formula  symmetry  case  method  result
CsCl-type rubidium iodide  -  +2% (001) biaxial strain  DFT-r2SCAN  E_strained − E_unstrained 3.037 meV atom⁻¹; half-trace of the in-plane stress tensor (compression negative) 0.623 GPa
zirconium tantalum niobium nitride (ZrTaNb₄N₆)  P3m1, trigonal  +1.5% biaxial strain in (0001), no Poisson relaxation  DFT-PBE  calculated VBM–CBM gap 0.00 eV